Calculated properties

Within r²SCAN, NbMn2Al5 (I4/mmm) is found to have a density of states at the Fermi energy of 0.41 per eV per atom.
Within r²SCAN, Al2Pd5U (I4/mmm, tetragonal) is found to have an unscreened plasma energy of the conduction electrons of 3.46 eV, a smallest eigenvalue of the unscreened plasma frequency tensor of 2.68 eV, a lowest-energy plasmon of 12.39 eV, a solar absorptance at zero transmittance of 47 %, a daylight transmittance of a 10 nm film of 26 % and a hyperbolic bandwidth of 0.00 eV.